With RPBE, we obtain for the Al-doped Σ3 (110) twist grain boundary of bcc Mo (1.19 solute atoms per nm²) (remark: the same calculation in r2SCAN missed its lab check; the solute's site lies off the boundary plane) a most negative segregation energy among the sites, from the most stable site in bulk Mo (negative = attractive) of 0.03 eV.